Calculated properties

Q: What does PET-OMAD-S (machine-learned potential) give for W₄AlC₃ (No. 194)?
A: The volume is 11.9 Å³ per atom.

Q: What does PBE+D3(BJ) give for GeSi4C7 (P-6)?
A: The volume is 12.8 Å³ per atom.